Task: estimate the PBEsol result for the Va<sub>K</sub><sup>0</sup> defect in K<sub>2</sub>OsBr<sub>6</sub> (dipotassium hexabromoosmate) (space group No. 225) (36 atoms/cell).
Answer: average outward displacement of the defect's nearest neighbors 0.025 angstrom and maximum host-atom displacement 0.025 angstrom

Task: estimate the rigid-ion Morse (force field) result for Zn<sub>5</sub>MgO<sub>6</sub> (space group No. 157).
Answer: Hill-averaged shear modulus G<sub>H</sub> 37.52 GPa, polycrystalline Young's modulus (Hill) 103.6 GPa, elastic constant C<sub>11</sub> 205.3 GPa, elastic constant C<sub>12</sub> 135.4 GPa, elastic constant C<sub>13</sub> 117.5 GPa and elastic constant C<sub>33</sub> 167.2 GPa

Q: What does PBE+D3(BJ) give for a neutral Te-on-Se antisite (site 2 of 4) in Sb6Se4Te5 (space group P1) (30-atom cell, from the pure elements)?
A: The ΔE<sub>f</sub> is 0.3 eV.

Task: estimate the PBEsol result for LaGe<sub>2</sub>NbO<sub>8</sub> (space group No. 119).
Answer: average electronic part of the relative permittivity 4.915, long-wavelength refractive index n<sub>∞</sub> averaged over polarisation directions 2.217 and signed birefringence (n<sub>ε</sub> − n<sub>ω</sub>) 0.126

Task: estimate the PBE+D3(BJ) result for a neutral Ga vacancy in GaVTe4 (space group P2/m) (24-atom cell).
Answer: average outward displacement of the defect's nearest neighbors -0.133 angstrom and maximum host-atom displacement 0.256 angstrom

Q: What does r2SCAN+rVV10 give for the N<sub>O</sub> defect (3-fold site) in γ-HMnO<sub>2</sub> (space group No. 14) (1 in every 16 substituted)?
A: The total spin moment m<sub>s</sub> of the cell is 1 Bohr magnetons and the highest spin moment of any atom is 3.236 Bohr magnetons.

Task: estimate the PBE+D3(BJ) result for the (10-10) face of wurtzite lithium chloride (13.6 Å slab).
Answer: EA 1.8 eV

Q: What does PBE+D3(BJ) give for a 2D slab of TaHfSe<sub>4</sub> (space group No. 10) (layer count 3)?
A: The E<sub>vac</sub> − E<sub>F</sub> is 4.8 eV.

Q: What does PET-OMAD-S+D3(BJ) (machine-learned potential) give for N substituting for S (site 2 of 5) in Hg2Zn3S5 (space group Cm) (1 in 15)?
A: The substitution energy is 2.9 eV.

Q: What does r2SCAN give for the As<sub>Te</sub> defect in B1 lead monotelluride (1 in every 16 substituted)?
A: The unit-cell parameter a is 6.494 angstrom, the mean dopant-site bond length (CN = 6) is 3.051 angstrom and the ΔV<sub>atom</sub>/V<sub>atom</sub> is -1.986 %.

Task: estimate the PBEsol result for the N<sub>O</sub> defect (next to 2 Ge and 1 Ti) in TiGeO<sub>4</sub> (space group No. 65) (25% N substitution).
Answer: total spin moment m<sub>s</sub> of the cell 1 Bohr magnetons and highest spin moment of any atom 0.563 Bohr magnetons

Q: What does PBEsol+D3(BJ) give for the Hg<sub>B</sub> defect in zincblende boron monophosphide (1 in every 27 substituted) (remark: doubtful)?
A: The total spin moment m<sub>s</sub> of the cell is 0.000 Bohr magnetons and the highest spin moment of any atom is 0.000 Bohr magnetons.

Q: What does PET-OMat-S (machine-learned potential) give for a neutral La vacancy in hexagonal La2O3 (space group P-3m1) (30-atom cell, La-rich)?
A: The ΔE<sub>f</sub> is 11.9 eV.

Q: What does HSE06 give for HgZnS2 (space group P3m1)?
A: The calculated widest band gap in the vicinity of the Fermi level is 1.306 eV and the calculated electronic gap between occupied and empty levels is 1.306 eV.

Q: What does PBE+D3(BJ) give for the N<sub>S</sub> defect in ZrSSe (space group No. 12) (25% N substitution)?
A: The unit-cell parameter a is 13.72 angstrom, the unit cell dimension b is 3.657 angstrom, the c is 6.407 angstrom, the mean dopant-site bond length (CN = 3) is 2.058 angstrom and the ΔV<sub>atom</sub>/V<sub>atom</sub> is -2.994 %.

Task: estimate the PBE result for the (11-20) face of PbSi<sub>9</sub> (space group No. 160) (5.9 Å slab).
Answer: specific surface energy 1.0 J m-2